Simulation summary

## clean Cu(111) compared with amorphous SiO2 with an OH density of 4.1 nm⁻², initial uptake of HfCl4 after the inhibitor CF3COOH (100 Pa; a full layer wherever it stays), precursor at 10 Pa
transition-state theory on rev-vdW-DF2//r2SCAN+rVV10 (no better than guessing on published processes) results
remark: this method missed its lab check on sticking probabilities; first steps on ideal surfaces, not a film's selectivity; one patch of a glass that a learned potential made; the slab has a lower form; this approach missed its lab check on selectivity; uptake on Cu(111) is rough
log10 of the Cu(111)/SiO2 uptake rate ratio at 150 °C: -23.7
log10 of the Cu(111)/SiO2 uptake rate ratio at 250 °C: -19.4